DFT results

With LAK ΔSCF on r²SCAN geometries, we obtain for the nearest metal to an H on metal at an O vacancy holding two H (charge 0) in amorphous In-Ga-Zn oxide (In:Ga:Zn = 3:1:2) (remark: not checked against measurements; a learned potential made the glass; some sites include a lasting rearrangement of the glass) a mean shift in In 3d core-electron binding energy (ΔCEBE) across 5 sites where the atom is indium, measured from that element's average in the defect-free film of 0.03 eV, a ΔE_B(In 3d) relative to the In average in the defect-free film (minimum of 5 In sites) of -0.20 eV, an In 3d core-level binding energy shift relative to the In average in the defect-free film (maximum over 5 sites where the atom is In) of 0.25 eV and a 1σ scatter in ΔE_B(In 3d) over 5 sites where the atom is In of 0.18 eV.
With HSE06 ΔSCF on r²SCAN geometries, we obtain for an In atom (neighbours O at 2.06, 2.25, 2.26, 2.27 and 2.29 Å; H at 1.83 Å; nearest metal Zn at 3.12 Å; 1.83 Å from the defect) at interstitial H (charge -1; as H on metal; nearest metals In at 1.8 Å, In at 2.0 Å, In at 2.9 Å, In at 3.0 Å and Ga at 3.0 Å) in amorphous In-Ga-Zn oxide (In:Ga:Zn = 4:1:1) (remark: not checked against measurements; a learned potential made the glass; usually not the lowest form at this charge; without the cell's charged background, about 0.2 eV higher per unit of positive charge) an In 3d binding energy relative to the average for indium in the defect-free film of -0.33 eV.
With HSE06 ΔSCF on r²SCAN geometries, we obtain for an In atom (neighbours O at 2.10, 2.14, 2.21, 2.27, 2.33 and 2.45 Å; nearest metal In at 3.15 Å) in amorphous phase of InGaZnO4 (270 K/ps quench) (no defects, quench #6) (remark: not checked against measurements; a learned potential made the glass) an In 3d binding energy relative to the average for indium in the defect-free film of 0.24 eV.
With r²SCAN ΔSCF, we obtain for Pt substituting for In (Pt_In) in bixbyite indium oxide in Ia-3, No. 206 (charge +1, on the In site with 6 O at 2.18 Å, atom: In with 6 O at 2.12 to 2.22 Å, 3.8 Å from the defect) (remark: such values missed their lab check, which had only other elements) an In 3d core-level shift relative to the same site in the perfect crystal of 0.35 eV, an In 3d BE shift referenced to the mean over In sites in the pristine host of 0.36 eV, an initial-state term of ΔE_B(In 3d) (defective minus perfect crystal, same site) of 0.38 eV and a core-hole screening component of the indium 3d XPS chemical shift vs. the same crystallographic site in the defect-free crystal of -0.03 eV.
Calculations on an In atom (with a share of the trapped electrons; neighbours O at 2.12, 2.14, 2.16 and 2.27 Å; nearest metal In at 2.86 Å; 4.28 Å from the defect) at interstitial H (charge -1; as a hydroxyl; nearest metals Ga at 2.4 Å, Ga at 2.5 Å, In at 2.7 Å, Ga at 2.8 Å and In at 3.0 Å) in amorphous indium-gallium oxide (3:1 In:Ga) with HSE06 ΔSCF on r²SCAN geometries (remark: not checked against measurements; a learned potential made the glass; it may ionize in a larger cell; metals trap two of the electrons, and in HSE06 such forms are almost never as stable as charge +1; includes a lasting rearrangement of the glass; without the cell's charged background, about 0.2 eV higher per unit of positive charge) yield an In 3d binding energy relative to the average for indium in the defect-free film of -0.22 eV.
With LAK ΔSCF on r²SCAN geometries, we obtain for an In atom (neighbours O at 2.09, 2.17, 2.21, 2.31 and 2.32 Å; H at 1.86 Å; nearest metal Ga at 2.91 Å; 1.86 Å from the defect) at interstitial H (charge -1; as H on metal; nearest metals In at 1.9 Å, In at 2.0 Å, Zn at 2.8 Å, In at 2.9 Å and Ga at 3.2 Å) in amorphous indium gallium zinc oxide with an atomic ratio of In:Ga:Zn = 1:4:1 (remark: not checked against measurements; a learned potential made the glass; usually not the lowest form at this charge; without the cell's charged background, about 0.2 eV higher per unit of positive charge) an In 3d binding energy relative to the average for indium in the defect-free film of -0.06 eV.
Calculations on an In atom (neighbours O at 2.13, 2.19, 2.20, 2.23 and 2.26 Å; H at 1.92 Å; nearest metal In at 3.22 Å; 1.92 Å from the defect) at an O vacancy holding one H (charge +1; as H on metal; the missing O was bonded to 2 In, 1 Ga and 1 Zn; nearest metals In at 2.1 Å, Zn at 2.2 Å, In at 2.2 Å, Ga at 2.4 Å and In at 3.6 Å) in amorphous indium gallium zinc oxide with an atomic ratio of In:Ga:Zn = 10:1:1 with HSE06 ΔSCF on r²SCAN geometries (remark: not checked against measurements; a learned potential made the glass; without the cell's charged background, about 0.2 eV higher per unit of positive charge) yield an In 3d binding energy relative to the average for indium in the defect-free film of 0.28 eV.
Calculations on an In atom (bonded to 5 O at 2.03 to 2.27 Å; 4.1 Å into the amorphous InGaZnO4 from the interface) in a stack of a-SiO2-coated a-InGaZnO4 with PBEsol ΔSCF on HSE06 geometries (remark: atoms' shifts narrowly missed their lab check; one small model of the interface) yield an In 3d binding energy shift relative to the average inside the amorphous InGaZnO4 of 0.13 eV, an In 3d XPS shift (initial-state part, referenced to the average peak position inside the amorphous InGaZnO4 film) of 0.14 eV and a screening contribution to the In 3d binding energy shift relative to the average in the amorphous InGaZnO4 interior of -0.01 eV.
With HSE06 ΔSCF on r²SCAN geometries, we obtain for an In atom (with a share of the trapped electrons; neighbours O at 2.08, 2.17, 2.18 and 2.22 Å; nearest metal Zn at 2.65 Å; 1.86 Å from the defect) at an O vacancy (charge 0; the missing O was bonded to 3 In and 1 Zn; nearest metals Zn at 1.8 Å, In at 1.9 Å, In at 2.1 Å, In at 2.2 Å and In at 3.6 Å) in amorphous In-Ga-Zn oxide (In:Ga:Zn = 2:1:1) (remark: not checked against measurements; a learned potential made the glass; includes a lasting rearrangement of the glass) an In 3d binding energy relative to the average for indium in the defect-free film of -0.51 eV.
Calculations on an In atom (with a share of the trapped electrons; neighbours O at 2.11, 2.23, 2.24, 2.32 and 2.32 Å; nearest metal In at 2.86 Å; 3.62 Å from the defect) at an O vacancy holding one H (charge -1; as H on metal; the missing O was bonded to 1 In and 2 Zn; nearest metals Zn at 1.9 Å, Zn at 2.3 Å, Zn at 2.9 Å, In at 2.9 Å and Zn at 3.3 Å) in amorphous In-Ga-Zn oxide (In:Ga:Zn = 1:1:2) with HSE06 ΔSCF on r²SCAN geometries (remark: not checked against measurements; a learned potential made the glass; it may ionize in a larger cell; metals trap two of the electrons, and in HSE06 such forms are almost never as stable as charge +1; includes a lasting rearrangement of the glass; without the cell's charged background, about 0.2 eV higher per unit of positive charge) yield an In 3d binding energy relative to the average for indium in the defect-free film of -0.60 eV.
With r²SCAN ΔSCF, we obtain for an In atom (with a share of the trapped electrons; neighbours O at 2.03, 2.22, 2.24 and 2.27 Å; nearest metal Ga at 2.69 Å; 1.77 Å from the defect) at an O vacancy (charge 0; the missing O was bonded to 3 In and 1 Ga; nearest metals Ga at 1.4 Å, In at 1.8 Å, In at 2.3 Å, In at 2.9 Å and Ga at 3.7 Å) in amorphous indium gallium zinc oxide with an atomic ratio of In:Ga:Zn = 3:2:1 (remark: not checked against measurements; a learned potential made the glass; the structure isn't a minimum in HSE06) an In 3d binding energy relative to the average for indium in the defect-free film of -0.16 eV.
Calculations on an In atom (with a share of the trapped electrons; neighbours O at 2.04, 2.15, 2.29 and 2.29 Å; nearest metal Zn at 2.96 Å; 1.92 Å from the defect) at an O vacancy (charge 0; the missing O was bonded to 4 In; nearest metals In at 1.9 Å, In at 2.1 Å, In at 2.2 Å, In at 2.4 Å and Zn at 3.5 Å) in amorphous indium-zinc oxide (1:1 In:Zn) with LAK ΔSCF on r²SCAN geometries (remark: not checked against measurements; a learned potential made the glass; it may ionize in a larger cell) yield an In 3d binding energy relative to the average for indium in the defect-free film of -0.70 eV.
With r²SCAN ΔSCF, we obtain for an In atom (with a share of the trapped electrons; neighbours O at 2.08, 2.12, 2.17 and 2.17 Å; nearest metal Ga at 2.77 Å; 2.55 Å from the defect) at an O vacancy holding one H (charge -1; as H on metal; the missing O was bonded to 1 In and 2 Zn; nearest metals Zn at 1.9 Å, Zn at 1.9 Å, In at 2.5 Å, Zn at 3.0 Å and Ga at 3.1 Å) in amorphous In-Ga-Zn oxide (In:Ga:Zn = 1:1:4) (remark: not checked against measurements; a learned potential made the glass; metals trap two of the electrons, and in HSE06 such forms are almost never as stable as charge +1; includes a lasting rearrangement of the glass; without the cell's charged background, about 0.2 eV higher per unit of positive charge) an In 3d binding energy relative to the average for indium in the defect-free film of -0.22 eV.
Calculations on an In atom (bonded to 1 H at 1.76 Å, 1 O at 2.24 Å and 2 As at 2.57 to 2.63 Å; 1.0 Å into the InAs from the interface) in a stack of HfO2/In-terminated InAs(001) with PBEsol ΔSCF on HSE06 geometries (remark: atoms' shifts narrowly missed their lab check; one small model of the interface) yield an indium 3d binding energy minus its average over the interior of the InAs of -0.09 eV, an initial-state ΔBE(In 3d) vs. mean line in the InAs interior of -0.31 eV and an In 3d final-state shift vs. the mean BE inside the InAs layer of 0.22 eV.
With r²SCAN ΔSCF, we obtain for the metal atom (of those within 4 Å) whose 1s level changes most at interstitial H (charge +1) in amorphous indium-zinc oxide (2:1 In:Zn) (remark: not checked against measurements; a learned potential made the glass; without the cell's charged background, about 0.2 eV higher per unit of positive charge; some sites include a lasting rearrangement of the glass) a mean shift in In 3d core-electron binding energy (ΔCEBE) across 4 sites where the atom is indium, measured from that element's average in the defect-free film of -0.02 eV, a ΔE_B(In 3d) relative to the In average in the defect-free film (minimum of 4 In sites) of -0.22 eV, an In 3d core-level binding energy shift relative to the In average in the defect-free film (maximum over 4 sites where the atom is In) of 0.18 eV, a mean shift in Zn 2p core-electron binding energy (ΔCEBE) across 4 sites where the atom is zinc, measured from that element's average in the defect-free film of 0.21 eV, a ΔE_B(Zn 2p) relative to the Zn average in the defect-free film (minimum of 4 Zn sites) of -0.06 eV and a Zn 2p core-level binding energy shift relative to the Zn average in the defect-free film (maximum over 4 sites where the atom is Zn) of 0.44 eV.
With LAK ΔSCF on r²SCAN geometries, we obtain for an In atom (with a share of the trapped electrons; neighbours O at 2.16, 2.19, 2.22 and 2.28 Å; nearest metal Zn at 2.77 Å; 1.89 Å from the defect) at an O vacancy (charge 0; the missing O was bonded to 2 In and 2 Zn; nearest metals Zn at 1.5 Å, In at 1.9 Å, In at 2.4 Å, Zn at 2.6 Å and Zn at 3.0 Å) in amorphous indium-zinc oxide (1:3 In:Zn) (remark: not checked against measurements; a learned potential made the glass; it may ionize in a larger cell; includes a lasting rearrangement of the glass) an In 3d binding energy relative to the average for indium in the defect-free film of -0.55 eV.
Calculations on an In atom (bonded to 5 O at 2.14 to 2.22 Å; 0.6 Å into the amorphous Al2O3 from the interface) in a stack of a-Al2O3-coated a-InGaZnO4 with r²SCAN ΔSCF on HSE06 geometries (remark: atoms' shifts narrowly missed their lab check; one small model of the interface; the band offset between the layers probably has the wrong sign) yield an In 3d binding energy shift relative to the average inside the amorphous InGaZnO4 of 0.14 eV.
With LAK ΔSCF on r²SCAN geometries, we obtain for an In atom (neighbours O at 2.10, 2.18, 2.26 and 2.28 Å; H at 1.73 Å; nearest metal Zn at 3.05 Å; 1.73 Å from the defect) at an O vacancy holding two H (charge 0; as two H on metals; the missing O was bonded to 1 In, 1 Ga and 2 Zn; nearest metals Zn at 2.0 Å, Zn at 2.0 Å, Ga at 2.5 Å, In at 2.8 Å and Zn at 3.1 Å) in amorphous indium gallium zinc oxide with an atomic ratio of In:Ga:Zn = 2:1:2 (remark: not checked against measurements; a learned potential made the glass; includes a lasting rearrangement of the glass) an In 3d binding energy relative to the average for indium in the defect-free film of -0.06 eV.
Calculations on an In atom (with a share of the trapped electrons; neighbours O at 2.12, 2.15 and 2.23 Å; nearest metal Ga at 2.67 Å; 1.44 Å from the defect) at an O vacancy (charge 0; the missing O was bonded to 2 In, 1 Ga and 1 Zn; nearest metals In at 1.4 Å, Ga at 1.6 Å, In at 2.5 Å, Zn at 2.6 Å and Ga at 3.7 Å) in amorphous indium gallium zinc oxide with an atomic ratio of In:Ga:Zn = 1:3:2 with HSE06 ΔSCF on r²SCAN geometries (remark: not checked against measurements; a learned potential made the glass) yield an In 3d binding energy relative to the average for indium in the defect-free film of -0.02 eV.
Calculations on an In atom (neighbours O at 2.08, 2.13, 2.14, 2.17, 2.23 and 2.27 Å; nearest metal Ga at 2.98 Å; 3.66 Å from the defect) at an O vacancy (charge +2; the missing O was bonded to 2 In and 1 Ga; nearest metals In at 2.1 Å, In at 2.4 Å, Ga at 2.6 Å, Ga at 3.6 Å and In at 3.7 Å) in amorphous indium-gallium oxide (1:1 In:Ga) with r²SCAN ΔSCF (remark: not checked against measurements; a learned potential made the glass; includes a lasting rearrangement of the glass; without the cell's charged background, about 0.2 eV higher per unit of positive charge) yield an In 3d binding energy relative to the average for indium in the defect-free film of -0.63 eV.
Calculations on an In atom (with a share of the trapped electrons; neighbours O at 2.10, 2.25, 2.28 and 2.29 Å; nearest metal In at 2.78 Å; 4.9 Å from the defect) at interstitial H (charge -1; as a hydroxyl; nearest metals Zn at 2.5 Å, Ga at 2.5 Å, Zn at 2.5 Å, In at 2.6 Å and In at 2.8 Å) in amorphous indium gallium zinc oxide with an atomic ratio of In:Ga:Zn = 3:1:1 with LAK ΔSCF on r²SCAN geometries (remark: not checked against measurements; a learned potential made the glass; it may ionize in a larger cell; metals trap two of the electrons, and in HSE06 such forms are almost never as stable as charge +1; includes a lasting rearrangement of the glass; without the cell's charged background, about 0.2 eV higher per unit of positive charge) yield an In 3d binding energy relative to the average for indium in the defect-free film of -0.28 eV.